dehydrated a-SiO₂ (strained, exposed Si sites, 1.4 free OH nm⁻²), N atom (bonded to 2 C and Si, and to Si of the surface) of intact adsorbed SiH2(NEt2)2, coverage 0.69 per nm² by r²SCAN+rVV10 (remark: one small patch, and a learned potential made the glass; the surface is metastable, as it has a lower form; at best metastable, as a reacted form is lower) → N-C bond distance 1.52 Å, N-Si bond distance 1.86 Å, r(N_ads–Si_surf) 1.94 Å, height along the surface normal, measured from the adsorbate-free slab's topmost heavy atom 0.3 Å
amorphous HfO₂ surface with OH at an areal density of 6.7 nm⁻², N atom (bonded to 2 C and Si, and to Hf of the surface) of intact adsorbed SiH3(NMe2), coverage 0.84 per nm² by r²SCAN+rVV10 (remark: one small patch, and a learned potential made the glass) → N-C bond distance 1.48 Å, N-Si bond distance 1.79 Å, r(N_ads–Hf_surf) 2.59 Å, height along the surface normal, measured from the adsorbate-free slab's topmost heavy atom -1.0 Å
hydroxylated rutile SnO2(110), with 4.7 terminal OH and 4.7 bridging OH per nm², N atom (in C4H12N2Sn; bonded to 2 C and Sn; accepting an H bond from O) of the adsorbed product of the step O-H* + O-Sn(NMe2)3* → (O)2Sn(NMe2)2* + HNMe2 (earlier: Sn(NMe2)4 binds at O-H and loses NMe2 as HNMe2), coverage 0.78 per nm² by r²SCAN+rVV10 (remark: the product may have lower forms) → N-C bond distance 1.47 Å, N-Sn bond distance 2.09 Å, H···acceptor distance of the hydrogen bond accepted from O 1.57 Å, height along the surface normal, measured from the adsorbate-free slab's topmost heavy atom 1.5 Å